At the DFT (r2SCAN) level, orthorhombic Ag₂BaO₃SeSi [Cmm2] (-2% biaxial strain in the (100) plane) shows a CBM effective mass of 0.33 m₀. According to DFT (PBEsol), B2 cobalt monosilicide (+0.5% uniaxial strain along [111]) has a magnetization M of 0.24 μB/atom. According to WC, Ba2RuCoO6 [Fm-3m] has a magnetization M of 0.53 μB/atom. According to hybrid DFT (HSE06), monoclinic Al₄Ga₂InSb₁₀Sc₃ [C2] has a volumetric mass density of 4.493 g cm⁻³, an average nearest-neighbor distance of 2.721 Å, a lattice constant a of 6.254 Å, a lattice parameter b of 32.40 Å, a unit-cell edge length c of 6.255 Å and a conventional-cell β of 90.02 deg. According to DFT (LDA), tetragonal Al₃CuRh₂ [P4/mmm] has a density of states within about 0.2 eV of the Fermi energy of 0.243 states/eV per atom. According to rev-vdW-DF2, trigonal SSe₅Ti₂V [P3m1] (+1.5% shear strain between [11-20] and [1-100]) has an average nearest-neighbor distance of 2.498 Å, a d_min(S–first shell) of 2.368 Å and a largest S–ligand distance in the first coordination shell of 2.381 Å. At the DFT (PBEsol) level, rhombohedral Al₆AsN₅ [R3] (-0.5% biaxial strain in the (0001) plane) shows a reciprocal of the direction-averaged inverse hole effective mass of 0.794 m₀, an E_strain of 0.711 meV atom⁻¹ and a mean in-plane stress (negative in compression) of -1.837 GPa. According to SCAN, MgLaNi2As2 [P-3m1] has a cell volume per atom of 17.0 Å³/atom.